Computed values

| Compound | Space group | Functional | Debye temperature (elastic) [K] |
|---|---|---|---|
| SrGaScS4 | P4/nbm | hybrid DFT (HSE06) | 264.0 |
| Zr$_{4}$CB$_{3}$ | P2/m | DFT-PBEsol | 570.8 |